Calculated properties

the second transition state in the aqueous oxidation of the Si-Si bond of Si(OH)F-Si on an edge of a ten-atom cage cut from silicon and capped with H, as on a (100) face (a cluster model of silicon) by HO2⁻, 3 further explicit waters, etchant at 1 mol/L, multistep oxidation; at this point: Si-O forms, Si-Si breaks, O-O breaks and H transfer; ωB97M-V/SMD//B3LYP-D4; Si–Si(leaving group) Wiberg bond index 0.64; IAO partial charge of the central Si 1.29 e; IAO charge on the leaving Si -0.03 e
In on Sn's site in free-standing monolayer 1T-SnSe2; rev-vdW-DF2 (remark: a carrier spreads over the cell; a lower bound, as the guest's own compounds aren't counted; not checked against measurements); neutral defect formation energy under Sn-rich conditions, with μ_In referenced to solid In 0.47 eV; neutral defect formation energy under Se-rich conditions, with μ_In referenced to solid In -0.34 eV
Ga-P bond breaking by OH⁻(aq) in GaP modeled as a Ga(OH)2(H2O)-PH2 cluster, 1 further explicit water, etchant at 1 mol/L, hydrolysis; ωB97M-V/SMD//B3LYP-D4 (remark: this method missed its lab check; includes the metal's uptake of water; the metal may hold too few waters; with so few waters the separated reactants lie too high, so the etchant seems too reactive); Gibbs energy change ΔG for forming the prereaction complex from the separated reactants at 25 °C -74.5 kJ mol⁻¹; Gibbs free energy of the first transition state (Ga-O bond formation and Ga-P bond cleavage) relative to the separated reactants at 25 °C 24.9 kJ mol⁻¹; Gibbs energy of the intermediate relative to the separated reactants (with the bond broken and no new group other than water on the metal, 25 °C) 2.5 kJ/mol; Gibbs free energy of the product complex relative to the separated reactants at 25 °C -89.0 kJ mol⁻¹
Ag in Fm-3m, Ga-In pair (Ga on Ag's site and In on Ag's site), 108-site supercell, 3.06 Å apart, on lattice sites 2.90 Å apart, sharing 4 host neighbours; r2SCAN meta-GGA (remark: this method missed its lab check on indium's pairs in Cu and Ag); E_b (positive if bound) -0.048 eV
4H-SiC, point defect Si_i, spin-polarized, total moment 1 μB at charge state +1 and 0 μB at charge state 0; r2SCAN meta-GGA (remark: a lower state was found; one charge is never the lowest (negative U); from an extrapolated curve; such barriers missed their lab check, and real ones can be far lower); E_b,p (classical, CC diagram, q = 0 before capture) 0.89 eV
β-Si3N4, point defect S_N, N site, CN = 3 (Si), d_avg = 1.73 Å, M = 0 μB (q = +1), 1 μB (q = 0); DD-r2SCAN + one-dimensional multiphonon theory with HSE06 coupling (remark: one charge is never the lowest (negative U); one vibration describes it poorly; the carrier changes its orbital on the way; from an extrapolated curve; near or past the s-wave limit, so it only shows fast capture; such values missed their lab check badly, and real capture can be far faster); direct MPE electron capture cross section at 300 K (initial charge +1) 5.7e-13 cm²
a-Si2N2O, reaction Si-O + NH3 → Si-NH2 + H-O of one molecule with one Si-O bond, at one 1.67 Å bond picked for a low product, with the attacked Si bonded to 2 O and 2 N, and the leaving O to 2 Si at an angle of 89° to the bond, at the transition state; r2SCAN+rVV10 (remark: a learned potential made the glass; a higher saddle may lie on the way); imaginary vibrational frequency with the remaining glass atoms frozen 1042 cm-1; d(Si–O) between the attacked and leaving atoms 1.81 Å; Si–N distance (attacked atom to the molecule's N) 1.85 Å; d(N_molecule–H_transferred) 1.40 Å; leaving O–transferred H separation 1.10 Å
Si_Al substitutional defect at the coincidence-site interface of Al3Sc(111) and Ta-terminated WC-structured TaN(0001), 0.87 nm² of interface per solute atom, surface cell ratio 1:4, relative rotation 0°, residual TaN strain -1.6% / -1.6%; GGA-PBEsol (remark: not checked against measurements; an idealized interface, with no sites tried inside the TaN); E_seg at the most stable segregation site, relative to a substitutional site in bulk Al3Sc (negative if bound) -0.30 eV
the gas-phase reaction Zr(MeCp)2Me(OMe) + NH3 → Zr(MeCp)2Me(NH2) + MeOH; transition-state theory on ωB97M(2)//ωB97M-V (remark: not checked against measurements; the saddle lies below the separated products; the barrier from the reactants' complex may be much higher); log10 of the pseudo-first-order rate constant in s⁻¹ at 100 Pa of co-reactant and 200 °C -6.3; log10 of the pseudo-first-order rate constant in s⁻¹ at 100 Pa of co-reactant and 300 °C -5.0; log10 of the pseudo-first-order rate constant in s⁻¹ at 100 Pa of co-reactant and 400 °C -4.0
2H-WS2 in P63/mmc, P on W's site; r2SCAN+rVV10; phosphorus Bader net charge at a total defect charge of 0 0.60 e; phosphorus Bader net charge at a total defect charge of -1 0.60 e
amorphous phase of In-Ga-Zn-O with 3:1:1 cation stoichiometry, O atom (bonded to 2 In and 1 Zn; 3.28 Å from the defect) at interstitial H (charge +1; as a hydroxyl; nearest metals Ga at 2.6 Å, In at 2.6 Å, In at 2.6 Å, In at 3.0 Å and Zn at 3.2 Å); HSE06 on r2SCAN geometries (remark: such values missed their lab check; a learned potential made the glass); nuclear quadrupole coupling constant C_Q of ¹⁷O 4.72 MHz
adsorbate-free Ru(0001), C atom (in C6H7; bonded to 3 H and C) of reacted Pt(MeCp)Me3 (split into C2H6Pt (on Ru), C6H7 (on Ru) and CH3 (on Ru)), adsorption density 0.99 nm⁻²; r2SCAN ΔSCF on r2SCAN+rVV10 geometries (remark: its lab check passed, but had no case like this; other products may be lower); Fermi-referenced C 1s XPS binding energy calibrated to a single measured peak 284.47 eV
near-interfacial V_O defect with one H atom added, a-Al2O3 on a-SiO2, 0.6 Å deep in a-Al2O3, measured from interface 1; HSE06 hybrid DFT (remark: one site in one model; a lower structure may be missing; the passivant doesn't stay bonded at the defect; includes a wider rearrangement of the stack; an unsure charge correction; its depth differs with its charge; not checked against measurements); E_b(H) referenced to H interstitial 3.6 Å inside a-SiO2, bound > 0, E_F = E_V of a-Al2O3 0.06 eV
gaseous C2H6, name: ethane; ωB97M-V//ωB97X-D3(BJ); cation relaxation energy (E_relaxed − E_neutral geometry) -0.90 eV
interstitial fluorine at the Σ = 9 (221)[1-10] symmetrical tilt grain boundary in RuAl with the CsCl structure, 1 solute atom per 0.80 nm²; GGA-PBEsol (remark: not checked against measurements); ground-state-site segregation energy from an interstitial site in bulk RuAl (negative if energetically favourable) -2.63 eV
clean IrO2(110), etch step HCl(g) → Cl (on 1 Ir) + H (on 1 O) (HCl splitting its H-Cl bond, starting over Ir and O), 1.20 nm² surface cell; RPBE//r2SCAN+rVV10 (remark: not checked against measurements); reaction energy referenced to the separated reactants -2.05 eV
amorphous In-Ga-Zn oxide (In:Ga:Zn = 5:1:3), O atom (of a hydroxyl; neighbours Zn at 2.06 Å (which has 5 O), In at 2.17 Å (6 O), In at 2.39 Å (5 O); H at 1.015 Å; 1.01 Å from the defect) at interstitial H (charge -1; as a hydroxyl; nearest metals Zn at 2.4 Å, In at 2.6 Å, In at 2.7 Å, In at 2.7 Å and In at 2.8 Å); LAK ΔSCF on r2SCAN geometries (remark: a learned potential made the glass; it may ionize in a larger cell; metals trap two of the electrons, and in HSE06 such forms are almost never as stable as charge +1; without the cell's charged background, about 0.2 eV higher per unit of positive charge); O 1s chemical shift in binding energy, referenced to the average of all O sites in the defect-free film 0.35 eV
AlMe3 adsorbed on fluorinated rutile SnO2(110), with 4.7 terminal F and 4.7 bridging F per nm², coverage 0.78 per nm², reacted: its Al on 2 F, rearranged, and in the adsorbate 1 Al-C bond opened and 1 C-C bond formed; r2SCAN+rVV10 (remark: electrons probably enter the slab's conduction band, so it's sensitive to the cell and method); closest bonding distance of adsorbate Al to surface F 1.71 Å
ion-pair production in the gas phase (e + FeI(CO) → Fe(CO)⁺ + I⁻ + e); ωB97M-V//ωB97X-D3(BJ) (remark: not checked against measurements; unsure, as CCSD(T) disagrees); E_th (thermochemical, 0 K) 7.11 eV
reaction LaCl2(NCO)(g) → LaCl(NCO)(g) + Cl(g); PBE0-D3(BJ)//ωB97X-D3(BJ) (remark: not checked against measurements); energy required to break the bond at T = 0 K 5.25 eV
bare CoSi2(111), ending in a Si-Co-Si trilayer, surface Co atom (bonded to 7 Si, and to Zn of the adsorbate; 0.6 Å below the adsorbate-free surface's top heavy atom; one of 2 alike) beside reacted ZnEt2 (split into C2H5Zn (on Co and Si) and C2H5 (on Si)), coverage 0.91 per nm²; PBEsol ΔSCF on r2SCAN+rVV10 geometries (remark: its lab check passed, but had no case like this; other products may be lower); Co 2p3/2 CLS relative to the substrate component -0.27 eV
gaseous Ti(OEt)2⁺, doublet, cation of: diethoxotitanium; ωB97X-D3(BJ); Hirshfeld atomic charge of Ti 1.02 e; Hirshfeld charge on each ethoxo ligand -0.01 e; Hirshfeld spin population ρ_spin(Ti) 1.01; Hirshfeld spin population on each ethoxo ligand -0.01
monoclinic ZrO2 in P21/c, Cl on O's site next to interstitial H, charge 0, at a 3-fold site of O, C1 symmetry, local vibrational mode: the 3rd highest of 3; r2SCAN meta-GGA; ¹⁶O → ¹⁸O isotope shift of the harmonic frequency for an O atom 2.32 Å from the defect H atom -1.8 cm-1
amorphous phase of In-Ga-Zn-O with 2:1:1 cation stoichiometry, In atom (with a share of the trapped electrons; neighbours O at 2.11, 2.20, 2.28 and 2.28 Å; nearest metal In at 2.91 Å; 2.24 Å from the defect) at an O vacancy (charge 0; the missing O was bonded to 4 In; nearest metals In at 1.9 Å, In at 2.2 Å, In at 2.6 Å, In at 2.7 Å and Zn at 3.2 Å); r2SCAN ΔSCF (remark: not checked against measurements; a learned potential made the glass); In 3d chemical shift in binding energy, referenced to the average of all In sites in the defect-free film -0.60 eV
gas-phase dissociative electron attachment e⁻ + TeCl(OMe) → Te(OMe)⁻ + Cl; ωB97M-V//ωB97X-D3(BJ) (remark: not checked against measurements); E_th (thermochemical, 0 K) 0.86 eV
gas-phase reaction Ir(allyl)(CO)3 → Ir(allyl)(CO)2 + CO; ωB97M(2)//PBE0-D3(BJ) (remark: not checked against measurements); bond dissociation enthalpy, ΔH_298 76.0 kJ mol⁻¹
first transition state in the aqueous cleavage of the B-N bond of B(OH)2-NHB(NH2)2 (a cluster model of boron nitride) by H3PO4, 3 further explicit waters, etchant at 1 mol/L, associative path; at this point: B-O forms; B3LYP-D4/C-PCM; B–N distance to the leaving group 1.476 Å; magnitude of the imaginary wavenumber 207 cm-1; forming B–O bond distance 1.924 Å; ∠(forming bond, bond to LG) 100 °
clean copper (111) surface, reaction Ru(EtCp)2 → C14H17Ru* + H* (by C-H scission; Ru(EtCp)2 = bis(ethylcyclopentadienyl)ruthenium) at a full inhibitor layer of 1-hexyne (bound by BuCCH → C6H9* + ½ H2; 6.1 per nm²), less one molecule per cell,, 1.48 nm² supercell; r2SCAN+rVV10 (remark: the inhibitors move aside, over an unknown barrier); Bader net atomic charge of the reacting Cu at the saddle point 0.19 e; Bader net atomic charge of the reacting C at the saddle point -0.20 e; Bader net atomic charge of the reacting H at the saddle point -0.14 e
SiO2(101) (α-cristobalite, single SiOH: 4.9 nm⁻²), surface O atom (bonded to H and Si, and to Hf of the adsorbate; 0.1 Å above the adsorbate-free surface's top heavy atom) beside the adsorbed product of the step Ge-O-H* + Hf(NMe2)4 → Ge-O-Hf(NMe2)3* + HNMe2 (earlier: GeCl4 binds at O-H and loses Cl as HCl, then H2O replaces the grafted group's Cl with OH, releasing HCl (three times)), adsorption density 0.61 nm⁻²; r2SCAN+rVV10 (remark: the product may have lower forms); d(O–H) 0.97 Å; d(O–Si) 1.65 Å; d(O–Hf_ads) 2.38 Å
adsorbed Mo 5-mer on clean rutile-type TiO2(110), minimum-energy configuration found, non-reacted with the surface; rev-vdW-DF2 (remark: the same calculation in r2SCAN+rVV10 missed its lab check; depends on the slab's thickness); binding energy per atom relative to isolated adatoms (positive = bound) 1.84 eV; energy to remove one atom from the cluster as an isolated adatom 2.85 eV; E/atom above the bulk metal 1.88 eV; average binding energy per atom of the supported cluster, free-atom reference (positive = bound) 4.88 eV; E_3 + E_2 − E_N (adsorbed clusters, N the total number of atoms) 3.56 eV
one Cu atom on free-standing monolayer h-BN with a six-atom hole (one ring); HSE06+rVV10 on r2SCAN+rVV10 geometries (remark: the same calculation in r2SCAN+rVV10 missed its lab check); binding energy at the global-minimum site with respect to the free atom, positive if bound 3.72 eV; energy at the most stable site relative to an adatom on the pristine sheet -3.46 eV
otherwise H-passivated Si(001)-2×1 surface, reaction GeCl4(g) → GeCl3* + Cl* (dissociative adsorption; GeCl3 goes to the Ge atom and Cl to the Si atom) at the two atoms of one dimer (bare Si and bare Ge), 2.36 nm² surface cell; rev-vdW-DF2//r2SCAN+rVV10 (remark: not checked against measurements); adsorption energy prior to reaction, negative for binding -0.43 eV; energy of reaction, from isolated reactants to product -2.87 eV